Formula	Space group	Case	experimental value	Theory	Result
α-PbO	-	-	formation enthalpy -219 kJ/mol (α, tetragonal)	HSE06+D3	formation energy -1.05 eV/atom
Cu₂ZnSiTe₃S	Cm, #8	vanadium at the silicon position	-	the study of a defect (r2SCAN, against HSE06's band edges)	defect's formation energy in mid-gap, under the growth that favours it 0.89 eV; defect's formation energy in mid-gap on its cheapest site, under the growth that favours it 0.89 eV